Computed values

formula; space group; method; calculated smallest direct band-gap energy E_g,dir [eV]; measured
α-Fe₂O₃; R3̄c; PBE; 0.58; smallest direct gap = 2.58 eV (corundum, photoelectrochemical spectral response)